Calculated properties

Q: What does HSE06 give for O on C's site next to interstitial H in 4H-SiC (P63mc) (on the quasi-cubic site of C, net spin 1 μB at charge 0 and 0 μB at charge -1, in a metastable form at charge 0)?
A: The E(0/1-) - E_VBM is 2.89 eV and the E_CBM - E(0/1-) is 0.25 eV.

Task: estimate the G0W0@r2SCAN + r2SCAN relaxation energies result for Re on Hf's site in HfZrO4 (P-1) (an ordered alloy) (remark: spin-orbit coupling matters here, and is left out; less sure for a partly filled d or f shell; the host's gap may be too narrow; not converged with the cell's size; not checked against measurements).
Answer: E(3+/2+) - E_VBM 1.33 eV

Q: What does HISS give for F substituting for O (FO) in cubic scandia (spin-polarized, total moment 1 μB at charge state 0 and 0 μB at charge state -1) (remark: this method missed its lab check)?
A: The E(0/1-) - E_VBM is 6.18 eV and the E_CBM - E(0/1-) is 0.47 eV.

Task: estimate the r2SCAN+rVV10 with HSE06 band edges result for a Mo interstitial (Mo_i) in MgZnSe2 (P-4m2, #115) (ordered phase of the alloy) (remark: a lower state may be missing; less sure for a partly filled d or f shell; the host's gap may be too narrow).
Answer: E(2+/1+) - E_VBM 1.54 eV, E_CBM - E(2+/1+) 1.40 eV, E(1+/0) - E_VBM 2.47 eV, E_CBM - E(1+/0) 0.47 eV, E(0/1-) - E_VBM 2.74 eV and E_CBM - E(0/1-) 0.20 eV

Task: estimate the r2SCAN result for an Y–N defect pair (YZr–NO) in m-zirconium dioxide (most stable geometry for each charge state) (remark: its two charges lie on unlike sites or axes; not checked against measurements).
Answer: E(3+/1+) - E_VBM 0.89 eV, dε(+3/+1)/dP, referenced to the VBM -11 meV/GPa and pressure coefficient of the (+3/+1) transition level relative to the conduction band, as depth below the CBM 12 meV/GPa

Q: What does DD-r2SCAN give for a H–O defect pair (H_i–O_N) in β-silicon nitride (P6_3/m, #176) (N site surrounded by 3 Si atoms averaging 1.74 Å away, m_tot(q = -2) = 0 μB, m_tot(q = -3) = 1 μB, q = -2 not in its ground-state configuration) (remark: it has rearranged away from the named sites; one charge is never the lowest (negative U); the pair isn't bound at some charges)?
A: The E(2-/3-) - E_VBM is 6.12 eV and the E_CBM - E(2-/3-) is 0.83 eV.

Task: estimate the r2SCAN+rVV10 with HSE06 band edges result for a Mn interstitial (Mn_i) in Al4Sb3As (P-43m, #215) (ordered phase of the alloy) (remark: a lower state may be missing; spin-orbit coupling matters here, and is left out; less sure for a partly filled d or f shell).
Answer: E(2+/1+) - E_VBM 0.83 eV and E_CBM - E(2+/1+) 0.59 eV

Q: What does HSE06 give for a Pt interstitial (Pt_i) in tungsten(VI) oxide (P2_1/c, #14) (remark: a lower state may be missing; spin-orbit coupling matters here, and is left out; less sure for a partly filled d or f shell; an unsure finite-size correction; a charge may not be stable; the carriers may be the host's own; the host's gap is unsure; this method missed its lab check)?
A: The E(6+/5+) - E_VBM is 0.30 eV and the E_CBM - E(6+/5+) is 2.86 eV.

Q: What does r2SCAN with HSE06 band edges give for vanadium substituting for Al in Y3Al5O12 garnet (at the 16a Wyckoff position with 6 O nearest neighbours, average distance 1.92 Å) (remark: less sure for a partly filled d or f shell; the host's gap may be too narrow; this method missed its lab check)?
A: The E(2+/1+) - E_VBM is 1.88 eV, the E_CBM - E(2+/1+) is 4.37 eV, the E(1+/0) - E_VBM is 3.19 eV, the E_CBM - E(1+/0) is 3.06 eV, the E(0/1-) - E_VBM is 5.02 eV and the E_CBM - E(0/1-) is 1.23 eV.

Q: What does G0W0@r2SCAN + r2SCAN relaxation energies give for B substituting for O (BO) in rhombohedral LAO (R-3c, #167) (remark: r2SCAN misplaces the host's 4f levels; an unsure finite-size correction; the host's gap may be too narrow; not converged with the cell's size; not checked against measurements)?
A: The E(5+/3+) - E_VBM is 3.14 eV.

Q: What does DD-PBE0 on r2SCAN geometries give for an extra Ag atom in amorphous Al2O3 (mean over cells' lowest sites) (remark: not checked against measurements; a learned potential made the glass)?
A: The E(2+/1+) - E_VBM is 1.72 eV and the E(1+/1-) - E_VBM is 5.31 eV.

Task: estimate the HSE06 result for an adatom of N on free-standing monolayer ZrNCl (β) (remark: the same atoms are lower as another defect; such values missed their lab check).
Answer: E(1+/0) - E_VBM 0.54 eV, E_CBM - E(1+/0) 2.35 eV and Fermi-level position of the +1/0 charge-state transition, with the vacuum level as zero -6.89 eV

Task: estimate the G0W0@r2SCAN + r2SCAN relaxation energies result for a Co interstitial (Co_i) in inverse spinel zinc orthostannate (P4_122, #91) (remark: a lower state may be missing; less sure for a partly filled d or f shell; a charge may not be stable; an unsure finite-size correction; the carriers may be the host's own; the host's gap may be too narrow; the guest may have taken a host atom's site; not converged with the cell's size; not checked against measurements).
Answer: E(4+/3+) - E_VBM -0.03 eV

Q: What does HISS give for Si substituting for La (SiLa) in A-lanthana (net magnetization 1 μB (q = 0), 0 μB (q = -1), metastable geometry for q = -1) (remark: one charge is never the lowest (negative U); depends on the cell's size; this method missed its lab check)?
A: The E(0/1-) - E_VBM is 5.53 eV and the E_CBM - E(0/1-) is 0.36 eV.

Task: estimate the HSE06 result for Se on P's site next to a vacancy of In in zinc-blende InP (F-43m) (in its lowest form at each charge) (remark: the spin is unsure).
Answer: E(0/1-) - E_VBM 0.43 eV, dε(0/-1)/dP, referenced to the VBM -43 meV/GPa and pressure coefficient of the (0/-1) transition level relative to the conduction band, as depth below the CBM 131 meV/GPa

Task: estimate the HISS result for F substituting for O (FO) in theta-aluminum oxide (O site surrounded by 3 Al atoms averaging 1.79 Å away, m_tot(q = 0) = 1 μB, m_tot(q = -1) = 0 μB, q = -1 not in its ground-state configuration) (remark: one charge is never the lowest (negative U); this method missed its lab check).
Answer: E(0/1-) - E_VBM 6.70 eV and E_CBM - E(0/1-) 1.14 eV

Q: What does r2SCAN+rVV10 on r2SCAN geometries give for Au_i in amorphous HfO2 (mean over the most stable site of each cell) (remark: not checked against measurements; a learned potential made the glass)?
A: The E(3+/1+) - E_VBM is 0.59 eV and the E(1+/1-) - E_VBM is 2.47 eV.

Q: What does DD-r2SCAN give for a H–Ga defect pair (H_i–Ga_As) in zinc blende gallium(III) arsenide (most stable geometry for each charge state) (remark: the spin is unsure)?
A: The E(1+/0) - E_VBM is 0.11 eV, the dε(+1/0)/dP, referenced to the VBM is -20 meV/GPa and the pressure coefficient of the (+1/0) transition level relative to the conduction band, as depth below the CBM is 133 meV/GPa.

Q: What does HSE06 give for Au on In's site in In3AlAs4 (P-43m) (an ordered alloy) (remark: spin-orbit coupling matters here, and is left out; less sure for a partly filled d or f shell; a charge may not be stable)?
A: The E(1-/2-) - E_VBM is 0.97 eV and the E_CBM - E(1-/2-) is 0.06 eV.

Task: estimate the HSE06 result for Ce on Mo's site in 2H-MoTe2 (P63/mmc) (remark: less sure for a partly filled d or f shell; not checked against measurements).
Answer: E(0/1-) - E_VBM 0.28 eV, E_CBM - E(0/1-) 0.93 eV, E(1-/2-) - E_VBM 0.63 eV and E_CBM - E(1-/2-) 0.58 eV

Task: estimate the DD-r2SCAN result for Te substituting for O (TeO) in cubic indium(III) oxide (net magnetization 0 μB (q = +6), 1 μB (q = +5), metastable geometry for q = +6) (remark: it has rearranged away from the named sites; a lower state was found; one charge is never the lowest (negative U); an unsure charge correction).
Answer: E(6+/5+) - E_VBM 1.72 eV and E_CBM - E(6+/5+) 1.80 eV

Q: What does HSE06 on r2SCAN geometries give for Rh_i in amorphous Zr2Al2O7 (mean over the most stable site of each cell) (remark: not checked against measurements; a learned potential made the glass)?
A: The E(3+/2+) - E_VBM is 2.02 eV, the E(2+/1+) - E_VBM is 2.44 eV and the E(1+/1-) - E_VBM is 3.78 eV.

Q: What does r2SCAN with HSE06 band edges give for a Mo interstitial (Mo_i) in tetragonal PTO (remark: a lower state may be missing; less sure for a partly filled d or f shell; the host's gap is unsure)?
A: The E(2+/1+) - E_VBM is 1.94 eV, the E_CBM - E(2+/1+) is 1.11 eV, the E(1+/0) - E_VBM is 2.21 eV and the E_CBM - E(1+/0) is 0.85 eV.

Q: What does HSE06 give for an Ag interstitial (Ag_i) in GaAl3P4 (P-43m, #215) (ordered phase of the alloy) (remark: a lower state may be missing; less sure for a partly filled d or f shell; this method missed its lab check)?
A: The E(1+/1-) - E_VBM is 2.01 eV and the E_CBM - E(1+/1-) is 0.29 eV.

Q: What does DD-RSH-CAM give for Zr on Zn's site in MgZn3Se4 (P-43m) (an ordered alloy) (remark: less sure for a partly filled d or f shell)?
A: The E(2+/1+) - E_VBM is 1.72 eV, the E_CBM - E(2+/1+) is 1.65 eV, the E(1+/0) - E_VBM is 2.79 eV and the E_CBM - E(1+/0) is 0.58 eV.

Task: estimate the HSE06 result for a vacancy–P defect pair (VO–PSi) in zirconium orthosilicate (I4_1/amd, #141) (most stable geometry for each charge state) (remark: not checked against measurements).
Answer: E(1+/0) - E_VBM 5.45 eV, dε(+1/0)/dP, referenced to the VBM 20 meV/GPa and pressure coefficient of the (+1/0) transition level relative to the conduction band, as depth below the CBM 8 meV/GPa

Q: What does HSE06 give for an adatom of K on free-standing monolayer GaSe (remark: such values missed their lab check)?
A: The E(1+/1-) - E_VBM is 2.50 eV, the E_CBM - E(1+/1-) is 0.35 eV and the Fermi-level position of the +1/-1 charge-state transition, with the vacuum level as zero is -3.82 eV.

Task: estimate the r2SCAN result for Mg on Si's site next to N on O's site in α-quartz SiO2 (P3221) (in its lowest form at each charge) (remark: not checked against measurements).
Answer: E(2+/1+) - E_VBM 1.02 eV

Task: estimate the HSE06 result for C on O's site next to La on Hf's site in monoclinic HfO2 (P21/c) (on the O site with 3 Hf neighbours at a mean 2.08 Å, net spin 2 μB at charge +1 and 1 μB at charge 0, in a metastable form at charge 0) (remark: it has rearranged away from the named sites; one charge is never the lowest (negative U)).
Answer: E(1+/0) - E_VBM 3.06 eV and E_CBM - E(1+/0) 2.66 eV

Q: What does HISS give for Os substituting for Mg (OsMg) in rock salt magnesia (spin-polarized, total moment 3 μB at charge state +3 and 2 μB at charge state +2) (remark: this method missed its lab check)?
A: The E(3+/2+) - E_VBM is 1.86 eV and the E_CBM - E(3+/2+) is 5.95 eV.

Task: estimate the HSE06 result for a Si interstitial (Si_i) in Zn4SeS3 (P-43m, #215) (ordered phase of the alloy) (remark: a lower state may be missing; a charge may not be stable; the host's gap may be too narrow; the guest may have taken a host atom's site; this method missed its lab check).
Answer: E(1-/2-) - E_VBM 2.86 eV and E_CBM - E(1-/2-) 0.18 eV

Task: estimate the DD-r2SCAN result for a Si–Ge defect pair (SiY–GeY) in bixbyite yttria (most stable geometry for each charge state) (remark: its two charges lie on unlike sites or axes; not checked against measurements).
Answer: E(0/2-) - E_VBM 5.79 eV, dε(0/-2)/dP, referenced to the VBM 41 meV/GPa and pressure coefficient of the (0/-2) transition level relative to the conduction band, as depth below the CBM -12 meV/GPa